Computed values

Compound, Theory, Elastic constant C11 [GPa], Elastic constant C12 [GPa], Elastic constant C44 [GPa]
spinel Sc2CdSe4, r2SCAN+rVV10, 82.8, 58.8, 30.2